{"formula": "Cu2ZnF6", "sg": "Pnnm", "xc": "r2SCAN", "bulk modulus [GPa]": 59}
{"formula": "orthorhombic Zn₂PtO₄", "sg": "Imma", "xc": "r2SCAN", "bulk modulus [GPa]": 171}